First-principles data

When a sheet of MoSeTe (double layer, interlayer rotation 180°, Te at the Se top site) is calculated with PBE+D3(BJ), the interlayer binding energy Eb of the two sheets is 0.371 J/m².
When orthorhombic TiGaAl2Sb2As2 in Pmm2 ((4,4) superlattice) is calculated with rVV10, the net magnetic moment μ is 0.12 μB per atom.
When a sheet of vanadium(IV) sulfide (VS2) (bilayer, 180° twist, S above a hollow site) is calculated with PBE+D3(BJ), the net magnetic moment μ is 0.29 μB per atom.
We ran AM05 on trigonal Sc2InN3 in P3m1 and found that its electron effective mass is 0.28 m_e.
When Mn2Pt3Ni3 in Pmmm is calculated with DFT (PBEsol), the DOS near EF (about ±0.4 eV) is 0.934 states/eV per atom, the DOS spin polarization near EF is 19.83 % and the largest local spin magnetic moment μ_spin is 3.348 Bohr magnetons.
We ran DFT (PBEsol) on orthorhombic ordered Hf0.5Zr0.5VSiGe in Pmm2 ((1,1) superlattice) and found that its DOS near EF (about ±0.4 eV) is 0.790 states/eV per atom.
When tetragonal MnFeCo in I4mm is calculated with DFT (r2SCAN) (remark: doubtful: it includes the strain energy of another functional's geometry), the formation enthalpy is 0.01 eV atom⁻¹.
When rhombohedral ordered Zn0.5Cd0.5CO3 in R32 ((2,2) superlattice) is calculated with DFT (PBEsol) (remark: doubtful), the directionally averaged hole effective mass (harmonic mean) is 2.054 m_e.
When a sheet of SnSSe (parallel bilayer, S-on-Se stacking) is calculated with PET-OMAD-S+D3(BJ) (machine-learned potential), the interlayer binding energy Eb of the two sheets is 0.312 J/m².
We ran DFT (PBE) on TaNbAsP in Pmm2 (1 + 1 superlattice) and found that its mean separation ⟨d⟩ between tantalum and its 6 closest neighbors is 2.588 Å.
When monoclinic ordered SnTe0.25Se0.25S1.5 in C2 ((2,2) superlattice) is calculated with DFT (r2SCAN) (remark: doubtful), the directionally averaged hole effective mass (harmonic mean) is 2.330 m_e.
We ran HSE06@PBE on SrMg2Bi2 in P-3m1 and found that its computed bandgap is 1.02 eV.
When monoclinic ordered Sn0.5Si0.25Ge0.25 in P2/c ((2,2) superlattice) is calculated with PET-OMAD-S (machine-learned potential), the bulk modulus B is 50 GPa.
When monoclinic KTlPb2I6 in C2/m ((2,2) superlattice) is calculated with DFT (PBEsol) (remark: doubtful), the directionally averaged hole effective mass (harmonic mean) is 0.593 m_e.
When trigonal Fe2Co2NiPd in P3m1 ((2,2) superlattice) is calculated with PET-OMat-S (machine-learned potential), the mean atomic volume is 11.8 Å³/atom.
We ran rev-vdW-DF2 on a sheet of tin(IV) selenide (SnSe2) (180°-twisted bilayer, Se-on-Se stacking) and found that its electron affinity χ is 5.58 eV.
We ran MACE-MPA-0 (machine-learned potential) on rhombohedral Al2NP in R3m and found that its formation enthalpy is -0.78 eV atom⁻¹.
We ran DFT (PBEsol) on hexagonal Ta3CN2 in P-6m2 and found that its formation enthalpy is -1.02 eV atom⁻¹.
When TaNbPSbS2 in Pm (2 + 2 superlattice) is calculated with DFT (PBE), the density ρ is 6.958 g cm⁻³, the average nearest-neighbour interatomic distance is 2.515 Å, the a is 8.063 Å, the length of lattice vector b is 3.316 Å, the c-axis lattice parameter is 8.835 Å and the angle β between the conventional lattice vectors a and c is 97.41 degrees.
When a sheet of ordered In0.5Ga0.5Te (bilayer, parallel stacking, Te above a hollow site) is calculated with DFT-LDA (remark: doubtful), the ionization potential is 5.16 eV.
When orthorhombic Hf2PtAl in Pmmm is calculated with MACE-MPA-0 (machine-learned potential), the bulk modulus B is 140 GPa.
When trigonal GaAlBiSb in P3m1 ((1,1) superlattice) is calculated with PET-OMat-S (machine-learned potential), the bulk modulus B is 40 GPa.
We ran PBE+D3(BJ) on monoclinic ordered WSe1.75S0.25 in Cm and found that its mean atomic volume is 19.6 Å³/atom.
We ran DFT-LDA on SrBaHf2O6 in P4/mmm and found that its a is 4.090 Å, its c-axis lattice parameter is 8.179 Å, its density ρ is 8.228 g cm⁻³, its average nearest-neighbour interatomic distance is 2.206 Å and its mean separation ⟨d⟩ between hafnium and its 6 closest neighbors is 2.045 Å.